Calculated properties

When SnTe3(100) (space group #129) (t_film = 4.4 Å) is calculated with PBEsol+D3 (remark: doubtful), the density of states within about 0.2 eV of the Fermi energy is 0.267 states/eV per atom.
When Ta3NbSn8 (space group #89) is calculated with PET-OMat-S (machine-learned potential), the V/N is 22.9 Å³ per atom.
We ran HSE on MgSn2 (space group R32) (remark: doubtful) and found that its density of states within about 0.4 eV of the Fermi energy is 0.379 states/eV per atom.
We ran r²SCAN+rVV10 on neutral antisite Rh on the Fe sublattice in Fe2RhPd (space group #123) (32-atom simulation cell, with respect to the elemental phases) (remark: doubtful: it includes the strain energy of another functional's geometry) and found that its formation energy E_f is 0.38 eV.